Simulation summary

1. H interstitial near the SiO$_{2}$/Si(001) interface (model 2), Δz = 7.3 Å into Si from interface 1, 2 Si bonded in the +1 state, 1 Si in the -1 state: HSE06 (remark: one site in one model; a metastable level; this method missed its lab check) charge transition level above the Si VBM for +1 → 0, at the fixed geometry of the initial charge state 1.04 eV, Franck-Condon relaxation energy in charge state 0 after the vertical transition from +1 0.09 eV, charge transition level above the Si VBM for 0 → +1, at the fixed geometry of the initial charge state 0.87 eV, Franck-Condon relaxation energy in charge state +1 after the vertical transition from 0 0.08 eV, ΔQ = (Σ m$_{i}$ ΔR_i²)^½ between charge states +1 and 0 1.3 amu^½ Å
2. silicon dangling bond with two Si neighbors and one O neighbor, near the interface of a HfO$_{2}$/SiO$_{2}$ bilayer on Si(001), 0.5 Å deep in Si, interface 4, bottom Si(001)/SiO$_{2}$ interface: HSE06 (remark: one site in one model; this method failed its lab check) charge transition level above the Si VBM for -1 → 0, at the fixed geometry of the initial charge state 0.54 eV, Franck-Condon relaxation energy in charge state 0 after the vertical transition from -1 0.56 eV, ΔQ = (Σ m$_{i}$ ΔR_i²)^½ between charge states 0 and -1 3.2 amu^½ Å
3. an O vacancy near the interface of HfO2 on Si(001), 3.2 Å into the amorphous HfO2 from interface 2, the lower (001) face of Si against HfO2, at a site bonded to 3 Hf: HSE06 (remark: one site in one model; this method missed its lab check) charge transition level above the Si VBM for 0 → +1, at the fixed geometry of the initial charge state 0.16 eV, Franck-Condon relaxation energy in charge state +1 after the vertical transition from 0 0.90 eV, ΔQ = (Σ m$_{i}$ ΔR_i²)^½ between charge states +1 and 0 4.4 amu^½ Å
4. O interstitial near the Si$_{4}$O$_{5}$N$_{2}$–Si(001) interface, 5.0 Å into the amorphous Si4O5N2 from interface 2, bonded to 1 N + 1 Si at charge 0, bonded to 2 Si at charge -2: HSE06 (remark: one site in one model; a metastable level; not converged with the cell's size; its depth differs with its charge; this method missed its lab check) charge transition level above the Si VBM for -1 → -2, at the fixed geometry of the initial charge state 1.40 eV, Franck-Condon relaxation energy in charge state -2 after the vertical transition from -1 0.99 eV, ΔQ = (Σ m$_{i}$ ΔR_i²)^½ between charge states -1 and -2 2.9 amu^½ Å
5. nitrogen vacancy near the interface of silicon (001) with Si$_{3}$N$_{4}$, 3-coordinated site (all Si) in amorphous Si$_{3}$N$_{4}$, 0.2 Å away from interface 2: HSE06 (remark: one site in one model; a nearby site is lower; a lower state of another sort isn't counted; this method missed its lab check; includes rebonding) charge transition level above the Si VBM for 0 → +1, at the fixed geometry of the initial charge state -0.12 eV, Franck-Condon relaxation energy in charge state +1 after the vertical transition from 0 0.76 eV, ΔQ = (Σ m$_{i}$ ΔR_i²)^½ between charge states +1 and 0 7.1 amu^½ Å